Calculated properties

Q: What does optB88-vdW//rev-vdW-DF2 give for the surface reaction Al(CH₃CH(CH₂)CH₃)(C5H5)(ad) → Al(CH₃CH(CH₂)CH₃)(ad) + C5H5(ad) on Al-terminated Ni₂Al₃ (10-11) (remark: the same calculation in rev-vdW-DF2 missed its lab check; no saddle, as the path falls straight to the products)?
A: The energy of the proposed path's top above the adsorbed reactant is 0.20 eV.

Task: estimate the r2SCAN+rVV10//rev-vdW-DF2 result for the loss of one O atom from adsorbed N₂O to the Mo(110) surface, leaving N₂* and O*, at a N(CH₃)₂ precoverage of 4.5 per nm² (1.12 nm² cell) (remark: the same calculation in rev-vdW-DF2 missed its lab check on clean surfaces' barriers; an adsorbed state may be short-lived; it may split as it lands; the barrier may be far too high, as the path may not begin at the reactant's lowest pose; the barrier may be far too high, as the top wasn't joined to the reactant; no saddle, as the path falls straight to the products).
Answer: energy of the proposed path's top above the adsorbed reactant 0.25 eV

Task: estimate the optB88-vdW//rev-vdW-DF2 result for Ir(acac)(CO)₂* → Ir(CO)₂* + acac* on Ir(211) with 4.4 Al per nm² preadsorbed (1.82 nm² cell, acac: acetylacetonate) (remark: the same calculation in rev-vdW-DF2 missed its lab check on clean surfaces' barriers; an adsorbed state may be short-lived; no saddle, as the path falls straight to the products).
Answer: energy of the proposed path's top above the adsorbed reactant 0.10 eV